Simulation summary

[transition-state theory on r2SCAN+rVV10] vitreous TiO2, reaction Ti-O + CH3OH → Ti-OCH3 + H-O of one molecule with one Ti-O bond, one scissile bond of 1.84 Å selected for a low-lying transition state, with 6 O around the target Ti and 2 Ti around the leaving O, whose other bond is at 101° to it (remark: not checked against measurements; a learned potential made the glass; other bonds change too; no tunnelling or back reaction): log10 of the prefactor in s⁻¹ (including the zero-point term, 25 °C) = 13.2, log10 of the prefactor in s⁻¹ (including the zero-point term, 400 °C) = 13.1, log10 of the prefactor in s⁻¹ (including the zero-point term, 900 °C) = 13.1